Calculated properties

unpassivated monoclinic HfO2(-111) surface, reaction Hf(NEtMe)4 → Hf(NEtMe)3* + NEtMe* (dissociative adsorption), 1.31 nm² surface cell
functional: RPBE//r²SCAN+rVV10
remark: r2SCAN+rVV10 missed its lab check on barriers; a higher saddle may lie on the way; a lower path may exist; crowded by its periodic images; the saddle covers only a later part of the step
transition-state energy (relative to the separated reactants): 1.38 eV
reverse barrier: 0.35 eV

amorphous hydrogenated carbon (a-C:H) containing 36 at.% hydrogen (C96H54 model), reaction C=C + HF → C(F)-CH of one molecule with one C=C bond, lowest value found among bonds of this type
functional: r²SCAN on r²SCAN+rVV10 geometries
remark: barely checked against measurements; the glass is a bond-switching model; probably about 0.2 eV too low, to judge by coupled cluster on molecules
transition-state energy (relative to the free gas and the empty glass): 0.68 eV

clean C54-TiSi2(001), reaction MoO2Cl2 → MoO2Cl* + Cl* at a full inhibitor layer of acetylacetone (enol) (bound by Hacac → C5H7O2* + H*; 2.6 per nm²), 1.57 nm² supercell
functional: r²SCAN+rVV10
remark: not checked against measurements; from a constrained structure, not a true saddle; the inhibitors move aside, over an unknown barrier; the slab has a lower form; the top may be a constrained point on the way into the layer
transition-state energy (relative to the separated reactants): -0.90 eV

amorphous SiOC (9 at.% C, no H, modeled as Si42C10O64), reaction Si-C + NH3 → Si-NH2 + H-C of one molecule with one Si-C bond, Si–C 1.97 Å, one bond taken as typical, target Si linked to 3 O and 1 C, outgoing C linked to 4 Si at 100°/110°/111° to the bond
functional: rev-vdW-DF2 on r²SCAN+rVV10 geometries
remark: barely checked against measurements; the glass is a bond-switching model; probably about 0.2 eV too low, to judge by coupled cluster on molecules
transition-state energy (relative to the free gas and the empty glass): 3.40 eV

amorphous SiO2 film surface with an areal OH density of 4.1/nm², reaction [C4H12NSi]* + Mo(cht)(CO)3 → [C4H12NSi]Mo(cht)(CO)2* + CO (Mo(cht)(CO)3 = tricarbonyl(cycloheptatriene)molybdenum) at a full inhibitor layer of bis(dimethylamino)dimethylsilane (bound by SiMe2(NMe2)2 + H* → SiC4H12N* + C2H7N; 2.1 per nm²), 1.45 nm² supercell
functional: rev-vdW-DF2//r²SCAN+rVV10
remark: not checked against measurements; from a constrained structure, not a true saddle; one patch of a glass that a learned potential made; the reference layer relaxed to a lower form; the slab has a lower form
transition-state energy (relative to the separated reactants): 0.83 eV
activation barrier (from the adsorbed state): 1.61 eV

a-Si3N4 with 4.3 NH2/nm² and 4.3 NH/nm², reaction [CHO2]* + Ru(tmm)(CO)3 → [CHO2]Ru(tmm)(CO)2* + CO (Ru(tmm)(CO)3 = tricarbonyl(trimethylenemethane)ruthenium) at a full inhibitor layer of HCOOH (bound by HCOOH + NH2* → CHO2* + NH3; 4.3 per nm²), less one molecule per cell,, 1.16 nm² supercell
functional: optB88-vdW//r²SCAN+rVV10
remark: not checked against measurements; its edge-sharing tetrahedra may be unusually reactive; one patch of a glass that a learned potential made; the slab has a lower form
transition-state energy (relative to the separated reactants): 0.78 eV
activation barrier (from the adsorbed state): 1.57 eV
reaction energy (from the separated reactants to the adsorbed products): 0.28 eV
reaction energy (from the separated reactants to the separated products): 0.57 eV

hydrogenated amorphous silicon nitride (SiN:H) with 20% H (modelled as Si44N62H26), reaction Si-H + H2 → Si-H + H2 of one molecule with one Si-H bond, at one 1.47 Å bond picked for a low product, with the attacked Si bonded to 1 H and 3 N, and the leaving H to 1 Si
functional: r²SCAN+rVV10
remark: barely checked against measurements; the glass is a bond-switching model; other bonds change too; probably about 0.2 eV too low, to judge by coupled cluster on molecules
transition-state energy (relative to the free gas and the empty glass): 2.41 eV
activation barrier (from the molecule's lowest state beside the bond): 2.55 eV

clean (0001) surface of ruthenium, reaction Ru(cymene)(chd) → C16H21Ru* + H* (by C-H scission; Ru(cymene)(chd) = (1,3-cyclohexadiene)(p-cymene)ruthenium) at a full inhibitor layer of butanethiol (bound by BuSH → C4H9S* + ½ H2; 5.7 per nm²), 1.57 nm² supercell
functional: r²SCAN+rVV10
remark: not checked against measurements; from a constrained structure, not a true saddle
transition-state energy (relative to the separated reactants): 6.03 eV
activation barrier (from the adsorbed state): 6.70 eV
shift of the transition-state energy by the inhibitor (inhibited less uninhibited surface, each at its best site): 8.40 eV

clean (110) surface of tungsten, reaction HfCl4 → HfCl3* + Cl* at a full inhibitor layer of dichlorodimethylsilane (bound by SiMe2Cl2 → SiC2H6* + 2 Cl*; 2.0 per nm²), less one molecule per cell,, 1.48 nm² supercell
functional: optB88-vdW//r²SCAN+rVV10
remark: not checked against measurements; from a constrained structure, not a true saddle; the inhibitors move aside, over an unknown barrier
transition-state energy (relative to the separated reactants): -2.32 eV
activation barrier (from the adsorbed state): 0.37 eV
shift of the transition-state energy by the inhibitor (inhibited less uninhibited surface, each at its best site): 0.13 eV

a-MoO3 with 4.1 OH/nm² (Mo native oxide model), reaction O-H* + MoCl5 → O-MoCl4* + HCl at a full inhibitor layer of butanethiol (bound by BuSH + OH* → C4H9S* + H2O; 4.1 per nm²), less one molecule per cell,, 1.46 nm² supercell
functional: optB88-vdW//r²SCAN+rVV10
remark: not checked against measurements; from a constrained structure, not a true saddle; one patch of a glass that a learned potential made; the products lie above the transition state
transition-state energy (relative to the separated reactants): -0.70 eV
shift of the transition-state energy by the inhibitor (inhibited less uninhibited surface, each at its best site): -0.26 eV

amorphous Ta2O5 with 4.7 OH per nm², reaction O-H* + HfCpCl3 → O-HfCl3* + CpH (HfCpCl3 = trichloro(cyclopentadienyl)hafnium), 1.27 nm² cell
functional: ωB97M-V//r²SCAN+rVV10
remark: r2SCAN+rVV10 missed its lab check on barriers; one patch of a glass that a learned potential made; other bonds change too; the slab has a lower form
transition-state energy (relative to the separated reactants): -0.55 eV

amorphous Al2O3 film surface with an areal OH density of 7.2/nm², reaction O-[C4H12NSi]* + MoO2Br2 → O-MoOBr2(O[C4H12NSi])* at a full inhibitor layer of bis(dimethylamino)dimethylsilane (bound by SiMe2(NMe2)2 + H* → SiC4H12N* + C2H7N; 1.8 per nm²), 1.11 nm² supercell
functional: rev-vdW-DF2//r²SCAN+rVV10
remark: not checked against measurements; from a constrained structure, not a true saddle; one patch of a glass that a learned potential made; the slab has a lower form
transition-state energy (relative to the separated reactants): 1.27 eV
activation barrier (from the adsorbed state): 2.30 eV

amorphous carbon-doped silicon oxide (SiCOH) with a methyl/Si molar ratio of one third (represented by Si30C10O55H30), reaction Si-O + H2O → Si-OH + H-O of one molecule with one Si-O bond, for one 1.62 Å Si–O bond chosen for its low-energy transition state, attacked Si coordinated by 4 O, leaving O by 2 Si, Si–O–Si angle 122°
functional: rev-vdW-DF2 on r²SCAN+rVV10 geometries
remark: barely checked against measurements; the glass is a bond-switching model; probably about 0.2 eV too low, to judge by coupled cluster on molecules
transition-state energy (relative to the free gas and the empty glass): 0.56 eV
activation barrier (from the molecule's lowest state beside the bond): 0.94 eV

clean (111) surface of copper, reaction Hf(NMe2)4 → Hf(NMe2)3* + NMe2* (Hf(NMe2)4 = tetrakis(dimethylamido)hafnium) at a full inhibitor layer of pivalic acid (bound by tBuCOOH → C5H9O2* + ½ H2; 3.4 per nm²), 1.48 nm² supercell
functional: optB88-vdW//r²SCAN+rVV10
remark: not checked against measurements; a higher saddle may lie on the way; an unconfirmed saddle; the inhibitors move aside, over an unknown barrier
transition-state energy (relative to the separated reactants): 1.88 eV
activation barrier (from the adsorbed state): 2.67 eV

bare TiN(100), reaction [C2H6N]* + Ru(EtCp)(dmpd) → dmpd* + [C2H6N]Ru(EtCp) (Ru(EtCp)(dmpd) = (2,4-dimethylpentadienyl)(ethylcyclopentadienyl)ruthenium) at a full inhibitor layer of bis(dimethylamino)dimethylsilane (bound by SiMe2(NMe2)2 → SiC4H12N* + C2H6N*; 1.1 per nm²), 1.78 nm² cell
functional: rev-vdW-DF2//r²SCAN+rVV10
remark: not checked against measurements; a higher saddle may lie on the way; a structure isn't fully relaxed; from a constrained structure, not a true saddle; the true top may be higher
transition-state energy (relative to the separated reactants): 3.34 eV

clean (110) surface of molybdenum, reaction [O]* + MoO2Cl2 → Cl* + [O]MoO2Cl* at a full inhibitor layer of acetic acid (bound by AcOH → C2H3O* + O* + ½ H2; 3.9 per nm²), 1.54 nm² supercell
functional: r²SCAN+rVV10
remark: not checked against measurements; an unconfirmed saddle
transition-state energy (relative to the separated reactants): -0.80 eV
activation barrier (from the adsorbed state): 1.34 eV

hydrogenated amorphous silicon carbonitride (SiCN:H) with 39% H (modelled as Si36N22C28H54), reaction Si-C + NH3 → Si-NH2 + H-C of one molecule with one Si-C bond, at one 1.9 Å bond picked as typical, with the attacked Si bonded to 1 N and 3 C, and the leaving C to 1 H and 3 Si at angles of 104°, 110° and 121° to the bond
functional: r²SCAN+rVV10
remark: barely checked against measurements; the glass is a bond-switching model; probably about 0.2 eV too low, to judge by coupled cluster on molecules
transition-state energy (relative to the free gas and the empty glass): 2.69 eV
activation barrier (from the molecule's lowest state beside the bond): 2.57 eV

H-terminated GaN(0001)-(2×2) with N adatoms, reaction CH3(g) + H* → CH4(g) (abstraction by a radical) at a surface N adatom, 1.05 nm² surface cell
functional: HSE06-D3(BJ)//r²SCAN+rVV10
remark: r2SCAN+rVV10 missed its lab check on barriers; a higher saddle may lie on the way; the barrier may be largely the molecule's release from another site
transition-state energy (relative to the separated reactants): 0.38 eV
reverse barrier (from the adsorbed products): 0.28 eV

amorphous Si4O5N2, reaction Si-N + H2O → Si-OH + H-N of one molecule with one Si-N bond, at one 1.73 Å bond picked as typical, with the attacked Si bonded to 2 O and 2 N, and the leaving N to 3 Si at angles of 107° and 129° to the bond
functional: r²SCAN on r²SCAN+rVV10 geometries
remark: barely checked against measurements; a learned potential made the glass; probably about 0.2 eV too low, to judge by coupled cluster on molecules; the attacked bond doesn't fully break
transition-state energy (relative to the free gas and the empty glass): 1.47 eV

Si-rich hydrogenated amorphous silicon nitride (a-SiN:H, 13 at.% H, Si52N56H16 supercell), reaction Si-Si + HF → Si-F + H-Si of one molecule with one Si-Si bond, at one 2.56 Å bond picked for a low transition state, with the attacked Si bonded to 1 H, 2 N and 1 Si, and the leaving Si to 1 N and 3 Si at angles of 89°, 118° and 126° to the bond
functional: rev-vdW-DF2 on r²SCAN+rVV10 geometries
remark: barely checked against measurements; the glass is a bond-switching model; other bonds change too; probably about 0.2 eV too low, to judge by coupled cluster on molecules; the highest of 4 saddles; a higher saddle may lie on the way
transition-state energy (relative to the free gas and the empty glass): 0.34 eV
activation barrier (from the molecule's lowest state beside the bond): 1.01 eV

amorphous phosphosilicate with a 1:8 phosphorus-to-silicon atom ratio (represented by Si32P4O74), reaction P-O + H2 → P-H + H-O of one molecule with one P-O bond, one site chosen for a low-lying TS, bond length 1.55 Å, attacked P neighbors: 4 O, leaving O neighbors: 1 P + 1 Si, P–O–Si angle: 147°
functional: r²SCAN on r²SCAN+rVV10 geometries
remark: barely checked against measurements; the glass is a bond-switching model; probably about 0.2 eV too low, to judge by coupled cluster on molecules; the highest of 2 saddles; the H passes by way of another atom; a higher saddle may lie on the way
transition-state energy (relative to the free gas and the empty glass): 2.16 eV
activation barrier (from the molecule's lowest state beside the bond): 2.09 eV

bare Co(0001), reaction Ru(EtCp)2 → C14H17Ru* + H* (by C-H scission; Ru(EtCp)2 = bis(ethylcyclopentadienyl)ruthenium) at a full inhibitor layer of bis(dimethylamino)dimethylsilane (bound by SiMe2(NMe2)2 → SiC6H17N2* + ½ H2; 0.7 per nm²), 1.47 nm² cell
functional: r²SCAN+rVV10
remark: not checked against measurements; the inhibitors move aside, over an unknown barrier
transition-state energy (relative to the separated reactants): -0.74 eV
shift of the transition-state energy by the inhibitor (inhibited less uninhibited surface, each at its best site): -0.13 eV

hydroxylated m-ZrO2(-111), bridging OH coverage 4.5 nm⁻², reaction Zr(NMe2)4 → Zr(NMe2)3* + NMe2* (Zr(NMe2)4 = tetrakis(dimethylamido)zirconium) at a full inhibitor layer of bis(dimethylamino)dimethylsilane (bound by SiMe2(NMe2)2 + H* → SiC4H12N* + C2H7N; 2.3 per nm²), 1.33 nm² supercell
functional: HSE06-D3(BJ)//r²SCAN+rVV10
remark: not checked against measurements; from a constrained structure, not a true saddle; the reference layer relaxed to a lower form
transition-state energy (relative to the separated reactants): 4.69 eV
activation barrier (from the adsorbed state): 5.39 eV
shift of the transition-state energy by the inhibitor (inhibited less uninhibited surface, each at its best site): 6.64 eV

low-k organosilicate glass (SiCOH) with a 1:1 CH3:Si ratio (Si22C22O33H66 supercell), reaction Si-O + HBr → Si-Br + H-O of one molecule with one Si-O bond, at a typical Si–O–Si linkage of 133°, breaking bond 1.63 Å, target Si bonded to 3 O and 1 C, leaving O to 2 Si
functional: PBE0-D3(BJ) on r²SCAN+rVV10 geometries
remark: barely checked against measurements; the glass is a bond-switching model; probably about 0.2 eV too low, to judge by coupled cluster on molecules
transition-state energy (relative to the free gas and the empty glass): 1.21 eV
activation barrier (from the molecule's lowest state beside the bond): 1.17 eV